According to HSE06@PBE, InGa5N6 [P3m1] has a calculated minimum direct band gap of 1.931 eV.